Simulation summary

[r2SCAN] LuMoO4 (space group C2/c), (021) surface (remark: perhaps lowered by a distortion): surface energy per unit area = 1.11 J/m2